First-principles data

When one Ni adatom on the S-terminated face of free-standing Janus MoSSe monolayer (2H phase) is calculated with rev-vdW-DF2, the stable charge state at midgap Fermi level is 0.00 e.